Si-I, Ga-vacancy complex (V_Si–Ga_Si), net spin 0 μB at charge +1 and 1 μB at charge 0 by HSE06 (remark: such values missed their lab check) -> relaxation energy in charge state +1, from the equilibrium geometry of charge state 0 0.16 eV, Huang–Rhys S of the final charge state +1 after a vertical transition at the geometry of charge state 0 12, effective mode energy in charge state +1, one-dimensional +1/0 configuration coordinate 14 meV, relaxation energy in charge state 0, from the equilibrium geometry of charge state +1 0.17 eV, Huang–Rhys S of the final charge state 0 after a vertical transition at the geometry of charge state +1 14, effective mode energy in charge state 0, one-dimensional +1/0 configuration coordinate 12 meV
electron-attachment-induced cleavage of vapor-phase Si2H5Cl into neutral SiH2ClSiH2 and the atomic hydrogen anion, parent molecule: chlorodisilane by CCSD(T)//ωB97X-D3(BJ) (remark: not checked against measurements) -> thermochemical reaction threshold ΔE(0 K) 3.04 eV
nickel-doped ZrO2 in the polar Pca2_1 phase, Ni on 9.38% of cation sites with compensating V_O on 4.69% of O sites, stress-free, one quasi-random Zr29Ni3O61 cell, single domain, axis 1 the long one and 3 along the polarization as counted from fluorite by r²SCAN+rVV10 -> frozen-ion piezoelectric stress coefficient e33 0.50 C m⁻², internal-strain part of the piezoelectric stress constant e33 -1.17 C m⁻², clamped-ion elastic constant C33 421 GPa
orthorhombic Zn5Ba [Cmcm], r2SCAN structure, axes c < b < a by HSE06 + Boltzmann transport with a constant relaxation time (remark: the same calculation in r2SCAN missed its lab check on Hall coefficients for a constant mean free path) -> low-field Hall coefficient R0 for H ∥ a at T = 295 K 5.79 ×10⁻¹⁰ m³/C, initial slope dρ_H/dB of the ordinary Hall resistivity for B ∥ b at 295 K (negative if electron-like) 2.27 ×10⁻¹⁰ m³/C, normal Hall coefficient at 295 K in a weak magnetic field parallel to c (negative for n-type conduction) -1.92 ×10⁻¹⁰ m³/C, low-field ordinary Hall constant at 295 K, averaged over field directions (positive if hole-like) 2.05 ×10⁻¹⁰ m³/C